First-principles data

| crystal | symmetry | system | theory | calculated band gap [eV] | observed |
|---|---|---|---|---|---|
| tetragonal CO$_2$ | P4$_2$/mnm, tetragonal | - | vdW-DF-cx | 0.58 | - |
| monoclinic VTaLi$_2$O$_6$ | C2/m, monoclinic | at the lattice parameters of Li$_2$TaNbO$_6$ | r2SCAN0 | 4.05 | - |
| MgGePb2N4 | I-4 | on the lattice of MgGeSn2N4 | DFT-LDA | 0.00 | - |
| Ga5AlP6 | C222 | +2.4% biaxial strain in the (001) plane | r2SCAN meta-GGA | 1.51 | - |
| orthorhombic ordered Sn$_{0.75}$Ge$_{0.25}$O$_2$ | Immm, orthorhombic | - | HSE06@PBE | 2.43 | - |
| AlN | P-6m2 | - | DFT (PBE) | 0.16 | AlN (phase not stated): band gap 6.2 eV (298 K, second group's measurement, ±0.1 eV, optical absorption) |
| trigonal AlGaInP$_3$ | P3m1, trigonal | at the lattice parameters of InGaAlAs$_3$ | HSE06 hybrid DFT | 1.34 | - |
| orthorhombic Mo$_2$W$_2$Nb | Fmm2, orthorhombic | -1.5% (001) biaxial strain | DFT (PBE) | 0.00 | - |
| monoclinic Hf$_2$BiLiO$_6$ | C2/m, monoclinic | +0.8% (001) biaxial strain | HSE06@PBE | 4.36 | - |
| Ba2SrTi3O9 | Pm | -1.2% biaxial strain in the (001) plane | DFT (PBEsol) | 1.84 | - |
| Mg2BVO6 | R3 | - | HSE03 | 4.16 | - |
| orthorhombic AuLiO | Fddd, orthorhombic | - | HSE06@PBE | 1.37 | - |